According to evGW@r²SCAN, SrInAlS4 (P4/nbm) has a theoretical smallest direct gap of 4.621 eV.